Within r2SCAN+rVV10, rhombohedral Ag2KSbBr6 (R3, rhombohedral) is found to have a ΔE_hull of 41 meV atom⁻¹, an E_coh of 2.71 eV/atom, a crystallographic density Dx of 4.61 g/cm³ and a ΔEf with SOC of -0.804 eV/atom.